Relaxed structures from a DFT study of these cases:
- C on O's site with added H near the interface of amorphous HfO2 on amorphous In3GaZn2O8
- C on O's site near the interface of amorphous HfO2 on amorphous In3GaZn2O8

They can include metastable forms and reference structures, such as a clean host or a free molecule. Learned potentials proposed many of the starting structures, and made any amorphous part.

A periodic cell (CGa10HHf40In30O159Zn20, charge +7), relaxed in r2SCAN:
261
Lattice="11 0 0 0 11 0 0 0 26.6804" pbc="T T T"
In 1.737 9.265 0.233
O 4.365 5.756 0.361
O 5.066 0.011 0.516
O 3.441 8.247 0.746
Ga 0.855 4.099 0.8
In 9.626 1.856 0.895
O 10.523 5.44 0.988
Zn 4.933 1.804 1.153
O 0.399 7.798 1.155
O 7.021 5.487 1.421
Zn 6.971 7.554 1.539
O 7.449 9.642 1.483
Zn 5.676 4.162 1.829
In 9.599 9.444 1.785
O 0.642 10.258 1.785
In 1.864 0.973 1.912
In 4.798 9.517 1.93
Zn 7.17 0.536 2.006
O 0.567 2.657 2.029
In 3.622 6.536 2.088
O 1.931 5.082 2.154
O 8.878 7.389 2.174
In 8.823 5.219 2.336
O 9.189 0.49 2.428
O 6.418 2.38 2.371
Ga 0.642 6.468 2.4
O 3.521 2.103 2.556
O 5.292 7.644 2.8
O 9.092 3.229 2.916
O 3.08 10.391 2.935
Zn 3.084 3.798 3.335
O 4.666 4.973 3.337
O 1.988 7.516 3.341
O 5.741 10.821 3.407
In 1.35 9.533 3.694
O 10.587 5.779 3.763
Zn 4.128 0.773 3.933
Zn 7.441 2.503 3.935
In 10.976 3.607 3.901
O 10.217 9.258 3.964
O 0.876 0.763 4.209
H 2.38 7.142 4.257
In 9.853 0.336 4.41
O 7.936 5.517 4.426
In 5.982 6.391 4.386
In 9.249 7.415 4.452
O 7.306 8.062 4.636
O 7.892 0.787 4.903
O 1.863 3.481 4.917
In 6.701 9.919 4.996
O 3.208 6.635 5.248
O 3.497 1.033 5.755
O 7.037 3.204 5.806
O 9.99 3.477 5.756
Ga 8.398 4.44 5.838
O 1.576 8.922 5.765
O 4.827 9.457 6.005
In 1.497 1.458 6.053
In 2.507 4.981 6.255
Ga 4.173 7.757 6.325
O 5.554 6.564 6.49
O 9.731 7.757 6.483
O 10.286 0.349 6.584
Ga 4.459 0.03 6.938
In 7.831 1.31 6.948
Zn 5.45 3.31 6.93
C 2.056 9.217 6.865
Zn 9.607 9.569 6.97
O 7.612 10.134 6.994
O 5.713 1.379 7.311
O 1.96 10.37 7.425
O 3.83 4.076 7.531
O 8.628 5.17 7.537
O 0.931 5.409 7.464
O 2.767 8.313 7.566
In 10.569 3.885 7.817
O 1.008 2.245 7.942
Ga 9.088 6.919 7.936
Zn 6.29 6.049 8.161
O 9.029 2.341 8.261
In 10.589 0.716 8.742
O 4.609 10.392 8.72
O 6.242 4.087 8.762
O 7.514 7.523 8.773
In 6.864 9.59 8.847
Zn 1.31 6.536 8.946
O 9.851 9.723 8.967
Zn 5.409 1.259 9.318
O 10.339 6.853 9.318
O 7.185 0.598 9.51
In 2.723 9.787 9.514
Zn 2.118 2.157 9.563
In 4.28 4.435 9.611
In 8.015 3.605 9.698
O 5.168 6.455 9.82
O 10.07 4.199 9.901
O 1.491 0.331 10.005
O 4.025 2.312 10.055
O 2.567 5.593 10.142
O 1.451 8.187 10.071
Ga 10.561 8.632 10.259
O 10.027 1.075 10.688
Ga 9.736 5.9 10.862
O 6.459 9.165 10.875
In 6.935 7.134 10.999
In 3.668 7.201 11.122
O 7.944 5.337 11.15
O 1.529 2.862 11.26
O 9.128 7.759 11.292
In 8.076 0.711 11.355
O 3.6 9.307 11.414
O 8.228 2.785 11.68
In 10.437 2.949 11.726
Zn 0.646 0.384 11.796
Ga 5.229 10.062 11.893
In 1.916 4.752 12.041
O 10.98 9.527 11.997
O 5.663 0.877 12.148
O 4.032 4.204 12.052
In 3.93 2.11 12.241
O 10.791 5.229 12.224
O 5.352 6.899 12.534
O 2.509 6.657 12.837
Zn 7.97 4.295 12.954
In 1.334 8.359 13.029
O 7.969 10.546 13.016
In 9.157 8.787 13.141
O 10.805 1.446 13.203
Ga 4.925 5.254 13.301
O 2.657 0.948 13.38
O 6.275 4.117 13.728
O 5.223 9.866 13.75
O 1.258 3.934 13.942
O 10.671 7.494 13.925
O 7.747 7.562 13.973
Zn 5.934 8.021 14.113
Hf 6.468 0.418 14.402
O 9.223 4.461 14.39
Hf 10.959 5.553 14.427
Zn 3.369 10.435 14.448
Hf 1.238 2.036 14.687
O 2.405 8.702 14.744
Zn 9.928 0.631 14.892
O 5.165 1.894 15.003
O 4.303 5.374 15.033
O 0.656 10.873 15.33
O 8.194 0.311 15.44
Zn 8.28 6.727 15.6
Hf 3.233 7.06 15.649
O 10.544 2.391 15.697
Hf 5.845 3.895 15.763
O 1.492 5.998 15.798
O 5.01 8.03 15.759
O 2.509 2.365 16.208
O 9.975 5.898 16.242
O 5.926 10.8 16.241
O 7.487 2.713 16.271
O 6.97 5.423 16.38
O 3.169 10.713 16.353
Hf 9.253 3.798 16.463
Hf 1.405 9.732 16.809
Hf 4.382 1.218 16.909
O 7.713 7.957 17.057
O 4.715 3.384 17.317
Hf 5.897 8.959 17.327
Hf 7.847 0.887 17.387
O 2.617 7.891 17.401
O 10.872 8.256 17.395
O 0.154 4.118 17.577
Hf 0.609 6.333 17.676
O 9.584 10.682 17.671
Hf 2.034 3.301 17.915
O 9.26 2.097 18.227
O 8.645 4.626 18.21
O 6 1.292 18.345
Hf 7.118 6.021 18.378
Hf 9.119 8.803 18.372
O 5.376 7.405 18.483
O 1.345 10.687 18.532
O 4.568 9.945 18.584
O 7.314 10.057 18.567
O 3.396 1.892 18.691
O 2.199 5.183 18.677
O 0.911 2.152 19.131
Hf 10.522 0.572 19.288
O 6.015 4.82 19.36
Hf 5.28 3.011 19.474
Hf 10.081 3.687 19.464
O 10.712 5.875 19.513
O 8.4 7.186 19.498
Hf 3.669 8.189 19.47
O 1.555 7.742 19.806
O 10.068 9.496 20.026
Hf 5.962 10.758 20.108
Hf 2.554 0.702 20.153
O 6.862 2.421 20.525
Hf 1.585 5.79 20.649
O 9.847 1.961 20.715
O 3.681 6.56 20.653
O 4.556 1.07 20.767
O 8.747 4.519 20.751
O 2.772 9.74 20.791
O 0.677 0.211 21.041
O 5.143 9.076 20.97
O 0.517 4.003 21.051
O 4.337 3.701 21.164
Hf 9.343 6.358 21.172
Hf 0.757 9.085 21.234
O 7.41 10.708 21.428
O 2.335 1.964 21.756
O 0.159 6.971 21.904
Hf 7.529 3.476 22.003
Hf 0.348 2.164 22.102
O 8.063 7.621 22.097
Hf 4.46 5.505 22.224
O 6.471 5.211 22.394
O 2.321 5.615 22.536
Hf 3.951 9.163 22.643
Hf 4.189 2.191 22.685
Hf 8.257 9.529 22.676
O 10.27 9.407 22.819
O 2.018 8.557 22.856
O 8.908 5.39 23.129
O 4.196 0.074 23.153
O 6.241 2.371 23.294
O 8.956 2.616 23.293
O 4.841 7.376 23.309
O 0.681 0.677 23.749
O 4.113 4.079 23.652
Hf 7.296 6.597 23.791
Hf 1.427 6.844 23.805
O 0.487 3.262 23.85
O 7.31 8.64 24.283
O 8.66 10.901 24.29
Hf 9.767 4.191 24.542
O 3.294 1.921 24.645
Hf 7.574 1.687 24.677
Hf 10.563 10.273 24.686
O 6.168 0.183 24.932
O 10.998 5.901 24.908
O 3.768 9.208 24.896
O 5.814 5.809 25.022
O 2.853 6.265 25.079
O 0.61 8.489 25.247
Hf 4.16 0.138 25.263
Hf 1.225 1.927 25.282
O 8.104 3.477 25.548
Hf 3.875 4.321 25.615
O 8.466 6.284 25.562
Hf 4.528 7.381 25.592
Hf 7.309 9.851 26.049
O 10.85 0.628 26.19
O 10.653 3.182 26.258
Zn 6.985 4.866 26.255
Hf 10.155 7.119 26.28
O 9.321 9.095 26.265
O 2.211 3.515 26.399
O 2.402 0.333 26.518
O 5.27 3.291 26.648
O 6.043 8.306 26.608
O 7.923 0.934 26.666

A periodic cell (CGa10HHf40In30O159Zn20, charge +6, net moment 1 μB), relaxed in r2SCAN:
261
Lattice="11 0 0 0 11 0 0 0 26.6804" pbc="T T T"
O 5.223 3.359 0.035
In 1.746 9.274 0.116
O 4.338 5.83 0.348
O 4.998 0.054 0.511
Ga 0.837 4.088 0.734
O 3.432 8.3 0.777
In 9.622 1.843 0.881
O 10.536 5.413 0.99
Zn 4.903 1.835 1.16
O 0.509 7.78 1.181
Zn 6.93 7.515 1.439
O 7 5.452 1.451
O 7.355 9.683 1.464
O 8.903 7.372 1.686
In 9.505 9.476 1.745
O 0.589 10.294 1.693
In 1.854 0.976 1.865
O 0.529 2.623 1.904
In 4.816 9.543 1.923
Zn 7.145 0.554 2.034
Zn 5.69 4.153 1.963
O 1.95 4.995 2.091
In 3.627 6.553 2.106
In 8.832 5.25 2.344
O 9.165 0.483 2.445
O 6.371 2.356 2.439
Ga 0.695 6.379 2.388
O 3.487 2.109 2.581
O 5.323 7.661 2.785
O 9.07 3.242 2.897
O 3.011 10.409 2.915
Zn 3.087 3.831 3.33
In 1.365 9.211 3.313
O 4.65 5.043 3.424
O 2.061 7.303 3.41
O 5.69 10.8 3.454
O 10.525 5.809 3.713
O 10.232 9.165 3.827
Zn 4.085 0.76 3.94
In 10.972 3.413 3.878
Zn 7.497 2.466 3.952
O 0.621 1.3 4.233
In 9.886 0.21 4.437
O 7.928 5.58 4.455
In 5.98 6.521 4.465
O 7.412 8.141 4.497
In 9.319 7.383 4.56
H 2.616 7.095 4.741
O 7.912 0.73 4.9
O 1.911 3.607 4.927
In 6.661 9.912 5.046
O 1.346 9.65 5.443
O 3.14 6.82 5.581
O 3.513 1.034 5.778
O 7.108 3.191 5.796
O 10.041 3.577 5.769
Ga 8.425 4.466 5.84
In 1.576 1.655 6.01
O 4.815 9.441 6.131
In 2.526 4.998 6.349
O 9.81 7.767 6.539
C 1.92 9.549 6.511
O 10.165 0.316 6.621
O 5.579 6.646 6.551
Ga 4.144 7.826 6.816
In 7.917 1.276 6.948
Zn 5.526 3.291 6.93
Ga 4.496 0.06 6.987
O 7.574 10.09 7.022
Zn 9.524 9.548 7.073
O 5.787 1.369 7.311
O 1.961 10.375 7.449
O 3.901 4.063 7.524
O 8.621 5.204 7.548
O 0.968 5.428 7.557
In 10.601 3.907 7.836
O 1.052 2.25 7.941
Ga 9.163 6.917 7.998
Zn 6.388 6.003 8.167
O 9.083 2.346 8.262
O 3.19 7.825 8.396
In 10.672 0.695 8.724
O 6.309 4.005 8.746
O 7.578 7.533 8.798
O 4.638 10.44 8.768
In 6.807 9.569 8.872
Zn 1.523 6.646 8.963
O 9.9 9.728 9.02
O 10.438 6.875 9.336
Zn 5.505 1.264 9.351
O 7.262 0.559 9.541
In 2.757 9.615 9.496
Zn 2.178 2.076 9.554
In 4.353 4.39 9.619
In 8.069 3.569 9.721
O 10.13 4.185 9.903
O 5.348 6.3 9.895
O 1.583 0.236 9.988
O 4.072 2.288 10.018
O 2.655 5.558 10.2
Ga 10.54 8.646 10.345
O 1.387 8.148 10.475
O 10.151 1.112 10.66
Ga 9.835 5.883 10.854
O 6.457 9.112 10.883
In 7.041 7.104 11.035
In 3.816 7.146 11.082
O 8.047 5.298 11.159
In 8.235 0.662 11.348
O 1.64 2.804 11.277
O 9.164 7.723 11.345
O 3.639 9.233 11.435
O 8.29 2.736 11.684
In 10.52 2.96 11.726
Zn 0.747 0.385 11.815
Ga 5.247 10.038 11.892
O 4.109 4.138 12.054
In 2.012 4.73 12.075
O 10.895 9.62 12.075
O 5.614 0.857 12.159
In 3.865 2.058 12.191
O 10.88 5.186 12.21
O 5.456 6.866 12.553
In 1.401 8.298 12.783
Zn 8.015 4.248 12.94
O 2.671 6.601 12.925
O 7.963 10.536 13.006
O 10.795 1.456 13.195
In 9.227 8.795 13.204
O 2.601 0.883 13.341
Ga 4.98 5.219 13.281
O 6.337 4.105 13.748
O 10.777 7.439 13.833
O 5.235 9.839 13.753
O 1.284 3.89 13.934
O 7.793 7.608 14.022
Zn 5.962 8.004 14.13
Hf 6.438 0.424 14.364
O 9.248 4.463 14.384
Hf 10.995 5.53 14.415
Zn 3.351 10.377 14.395
O 2.336 8.707 14.616
Hf 1.228 1.994 14.697
Zn 9.887 0.665 14.851
O 5.148 1.901 15.004
O 4.314 5.347 14.998
O 0.605 10.902 15.346
O 8.161 0.348 15.415
Hf 3.178 7.042 15.473
Zn 8.302 6.714 15.616
O 10.54 2.403 15.695
O 4.951 8.005 15.734
Hf 5.83 3.9 15.759
O 1.509 5.922 15.809
O 2.505 2.358 16.204
O 9.996 5.913 16.228
O 5.906 10.801 16.223
O 7.479 2.737 16.281
O 3.149 10.702 16.3
O 6.95 5.439 16.369
Hf 9.255 3.811 16.451
Hf 1.388 9.721 16.764
Hf 4.351 1.214 16.883
O 7.667 7.959 17.043
O 4.695 3.387 17.315
O 2.538 7.86 17.289
Hf 5.848 8.955 17.288
Hf 7.811 0.902 17.365
O 10.828 8.274 17.367
O 0.144 4.128 17.581
Hf 0.642 6.383 17.667
O 9.528 10.693 17.658
Hf 2.018 3.316 17.9
O 9.244 2.108 18.207
O 8.625 4.645 18.194
O 5.967 1.292 18.335
Hf 9.076 8.811 18.348
Hf 7.085 6.025 18.361
O 5.335 7.409 18.468
O 7.264 10.05 18.546
O 1.316 10.678 18.495
O 4.514 9.942 18.552
O 3.371 1.895 18.675
O 2.196 5.181 18.698
O 0.898 2.149 19.113
Hf 10.498 0.581 19.251
O 5.985 4.826 19.349
Hf 10.057 3.701 19.442
Hf 3.641 8.18 19.443
Hf 5.245 3.016 19.459
O 10.692 5.889 19.494
O 8.361 7.196 19.482
O 1.524 7.737 19.75
O 10.033 9.495 20.001
Hf 2.519 0.701 20.121
Hf 5.918 10.75 20.074
O 6.83 2.441 20.511
Hf 1.551 5.791 20.644
O 4.524 1.072 20.748
O 9.822 1.965 20.687
O 8.72 4.529 20.735
O 3.642 6.585 20.675
O 2.729 9.733 20.77
O 5.093 9.069 20.938
O 0.645 0.209 21.009
O 0.493 4.008 21.026
Hf 9.307 6.372 21.145
O 4.306 3.716 21.162
Hf 0.719 9.086 21.203
O 7.361 10.711 21.397
O 2.306 1.96 21.73
O 0.121 6.983 21.883
Hf 7.49 3.501 21.987
Hf 0.315 2.168 22.071
O 8.021 7.63 22.079
Hf 4.414 5.511 22.238
O 6.428 5.232 22.395
O 2.27 5.623 22.544
Hf 3.893 9.16 22.61
Hf 8.217 9.538 22.644
Hf 4.157 2.19 22.663
O 1.96 8.56 22.844
O 10.228 9.42 22.785
O 4.186 0.056 23.131
O 8.879 5.415 23.103
O 6.203 2.381 23.274
O 8.912 2.635 23.267
O 4.79 7.405 23.315
O 0.636 0.688 23.706
O 4.08 4.08 23.662
O 0.442 3.283 23.806
Hf 7.272 6.611 23.79
Hf 1.35 6.847 23.814
O 7.282 8.661 24.261
O 8.614 10.919 24.257
Hf 9.731 4.227 24.532
O 3.251 1.897 24.592
Hf 7.549 1.715 24.651
Hf 10.515 10.282 24.654
O 6.131 0.214 24.929
O 3.657 9.228 24.912
O 5.768 5.826 25.014
O 10.944 5.916 24.955
O 2.805 6.293 25.074
Hf 4.121 0.154 25.242
Hf 1.179 1.942 25.231
O 0.544 8.498 25.235
O 8.043 3.512 25.505
O 8.42 6.293 25.544
Hf 3.857 4.375 25.621
Hf 4.482 7.413 25.579
Hf 7.279 9.886 26.019
O 10.812 0.643 26.138
O 10.604 3.186 26.202
O 9.289 9.156 26.238
O 2.186 3.525 26.318
Zn 6.919 4.864 26.272
Hf 10.067 7.143 26.381
O 2.362 0.363 26.482
O 6.011 8.338 26.557
O 7.902 0.964 26.652

A periodic cell (CGa10HHf40In30O159Zn20, charge +7), relaxed in r2SCAN:
261
Lattice="11 0 0 0 11 0 0 0 26.6804" pbc="T T T"
O 5.218 3.361 0.036
In 1.779 9.294 0.056
O 4.363 5.843 0.336
O 4.976 0.071 0.529
Ga 0.846 4.092 0.725
O 3.427 8.313 0.8
In 9.628 1.854 0.873
O 10.551 5.432 0.999
Zn 4.881 1.851 1.175
O 0.539 7.808 1.23
O 7.022 5.483 1.439
Zn 6.948 7.544 1.453
O 7.357 9.7 1.47
O 0.575 10.322 1.63
In 9.502 9.509 1.744
O 8.926 7.404 1.76
In 1.847 0.981 1.87
O 0.528 2.635 1.913
Zn 5.715 4.167 1.919
In 4.812 9.55 1.923
Zn 7.138 0.583 1.997
O 1.974 4.988 2.071
In 3.654 6.555 2.094
In 8.839 5.26 2.346
O 6.374 2.372 2.428
Ga 0.717 6.357 2.387
O 9.17 0.504 2.454
O 3.477 2.094 2.611
O 5.334 7.675 2.791
O 9.067 3.255 2.908
O 2.966 10.392 2.968
In 1.34 9.151 3.177
Zn 3.122 3.846 3.303
O 4.687 5.039 3.394
O 2.092 7.277 3.414
O 5.667 10.822 3.445
O 10.548 5.803 3.722
Zn 7.481 2.481 3.948
In 10.973 3.443 3.865
O 10.305 9.211 3.874
Zn 4.056 0.741 3.964
O 0.655 1.312 4.274
In 9.888 0.264 4.44
O 7.944 5.592 4.457
In 5.988 6.521 4.458
In 9.331 7.402 4.525
O 7.426 8.157 4.481
H 2.748 7.08 4.672
O 7.9 0.743 4.899
O 1.933 3.693 4.905
In 6.657 9.922 5.009
O 3.347 6.787 5.464
O 1.358 8.702 5.713
O 3.462 0.969 5.808
O 7.112 3.207 5.802
O 10.059 3.571 5.77
Ga 8.443 4.473 5.834
In 1.633 1.842 5.995
O 4.797 9.46 6.088
In 2.554 5.085 6.334
O 9.765 7.768 6.529
C 1.563 9.485 6.532
O 10.148 0.255 6.612
O 5.675 6.674 6.575
Ga 4.235 7.823 6.783
In 7.887 1.293 6.939
Zn 5.534 3.331 6.938
Ga 4.533 0.06 6.986
O 7.503 10.111 7.024
Zn 9.415 9.533 7.078
O 5.767 1.403 7.327
O 1.746 10.337 7.309
O 3.892 4.086 7.509
O 0.975 5.452 7.53
O 8.642 5.189 7.554
In 10.607 3.924 7.841
O 1.04 2.249 7.94
Ga 9.168 6.907 7.999
O 9.078 2.339 8.25
Zn 6.418 6 8.201
O 3.02 7.953 8.163
In 10.621 0.703 8.706
O 6.306 4.027 8.763
O 7.596 7.53 8.821
O 4.614 10.434 8.76
In 6.842 9.566 8.905
Zn 1.512 6.657 8.963
O 9.857 9.723 9.021
O 10.444 6.874 9.336
Zn 5.499 1.262 9.372
Zn 2.175 2.056 9.55
In 2.789 9.585 9.544
O 7.257 0.563 9.555
In 4.341 4.405 9.617
In 8.073 3.563 9.724
O 1.573 0.202 9.909
O 10.131 4.183 9.901
O 5.309 6.352 9.881
O 4.065 2.298 10.014
O 2.65 5.582 10.195
Ga 10.536 8.65 10.342
O 1.396 8.149 10.462
O 10.163 1.111 10.656
Ga 9.83 5.883 10.857
O 6.461 9.106 10.898
In 7.036 7.099 11.053
O 8.04 5.294 11.157
In 3.817 7.118 11.173
O 1.634 2.787 11.266
O 9.167 7.719 11.346
In 8.248 0.664 11.362
O 3.658 9.217 11.455
O 8.296 2.736 11.682
In 10.518 2.959 11.743
Zn 0.758 0.387 11.801
Ga 5.263 10.04 11.912
O 4.102 4.147 12.046
In 1.999 4.716 12.068
O 10.9 9.618 12.063
O 5.614 0.86 12.152
In 3.869 2.062 12.198
O 10.877 5.184 12.207
O 5.463 6.842 12.578
In 1.381 8.297 12.807
Zn 8.013 4.244 12.948
O 2.64 6.587 12.943
O 7.957 10.528 13.005
O 10.789 1.442 13.192
In 9.22 8.793 13.206
O 2.591 0.865 13.313
Ga 4.986 5.191 13.301
O 6.333 4.064 13.745
O 10.761 7.437 13.841
O 5.241 9.84 13.765
O 1.276 3.876 13.922
O 7.791 7.588 14.007
Zn 5.97 8.002 14.151
Hf 6.439 0.429 14.38
O 9.252 4.451 14.381
Hf 10.994 5.523 14.419
Zn 3.348 10.376 14.397
O 2.342 8.697 14.619
Hf 1.224 1.98 14.701
Zn 9.887 0.654 14.859
O 5.133 1.892 15.005
O 4.316 5.337 15.007
O 0.609 10.893 15.34
O 8.163 0.331 15.42
Hf 3.178 7.035 15.487
Zn 8.303 6.712 15.615
O 10.54 2.396 15.695
O 4.949 8.001 15.741
Hf 5.832 3.887 15.768
O 1.508 5.912 15.81
O 2.501 2.354 16.203
O 9.993 5.904 16.227
O 5.906 10.802 16.23
O 7.478 2.72 16.275
O 3.146 10.697 16.299
O 6.958 5.426 16.365
Hf 9.251 3.804 16.457
Hf 1.385 9.715 16.771
Hf 4.346 1.206 16.892
O 7.667 7.955 17.039
O 4.697 3.379 17.319
O 2.536 7.857 17.293
Hf 5.848 8.953 17.294
Hf 7.812 0.894 17.371
O 10.828 8.268 17.366
O 0.139 4.123 17.583
Hf 0.637 6.375 17.67
O 9.531 10.688 17.659
Hf 2.013 3.313 17.901
O 9.243 2.106 18.207
O 8.622 4.639 18.199
O 5.968 1.289 18.342
Hf 9.076 8.807 18.348
Hf 7.084 6.022 18.359
O 5.335 7.408 18.47
O 7.265 10.045 18.547
O 1.316 10.675 18.498
O 4.511 9.944 18.552
O 3.369 1.894 18.677
O 2.194 5.179 18.697
O 0.897 2.145 19.115
Hf 10.496 0.578 19.254
O 5.985 4.825 19.35
Hf 10.055 3.699 19.447
Hf 3.64 8.18 19.445
Hf 5.245 3.016 19.46
O 10.691 5.889 19.496
O 8.359 7.192 19.479
O 1.526 7.736 19.753
O 10.032 9.49 20.003
Hf 2.519 0.7 20.122
Hf 5.918 10.752 20.074
O 6.83 2.443 20.514
Hf 1.553 5.789 20.644
O 9.82 1.964 20.689
O 8.727 4.532 20.748
O 3.644 6.585 20.675
O 4.524 1.073 20.752
O 2.728 9.733 20.774
O 5.091 9.071 20.94
O 0.645 0.208 21.01
O 0.497 4.006 21.025
Hf 9.309 6.378 21.143
O 4.311 3.721 21.166
Hf 0.718 9.085 21.205
O 7.365 10.722 21.392
O 2.309 1.96 21.73
O 0.124 6.983 21.886
Hf 7.485 3.505 21.986
Hf 0.318 2.168 22.066
O 8.023 7.641 22.075
Hf 4.422 5.516 22.236
O 6.437 5.246 22.393
O 2.275 5.623 22.546
Hf 3.889 9.17 22.605
Hf 8.215 9.549 22.639
Hf 4.16 2.193 22.66
O 10.225 9.427 22.785
O 1.955 8.566 22.853
O 4.2 0.055 23.14
O 8.891 5.436 23.117
O 6.205 2.386 23.282
O 8.91 2.644 23.271
O 4.776 7.423 23.325
O 0.644 0.688 23.702
O 4.089 4.087 23.662
O 0.445 3.287 23.802
Hf 7.287 6.625 23.786
Hf 1.354 6.846 23.809
O 7.279 8.672 24.259
O 8.61 10.927 24.26
Hf 9.743 4.23 24.526
O 3.254 1.904 24.585
Hf 10.511 10.293 24.647
Hf 7.55 1.73 24.657
O 6.134 0.226 24.949
O 3.624 9.244 24.946
O 5.783 5.843 25.004
O 10.953 5.922 24.968
O 2.809 6.303 25.082
Hf 4.126 0.172 25.246
Hf 1.185 1.95 25.224
O 0.534 8.497 25.241
O 8.055 3.527 25.513
Hf 3.862 4.385 25.616
O 8.432 6.339 25.564
Hf 4.49 7.424 25.57
Hf 7.286 9.889 26.014
O 10.803 0.665 26.121
O 10.612 3.203 26.206
O 2.194 3.528 26.313
Zn 6.947 4.904 26.259
O 9.293 9.163 26.25
Hf 10.087 7.156 26.388
O 2.363 0.393 26.485
O 6.008 8.356 26.567
O 7.907 0.974 26.661
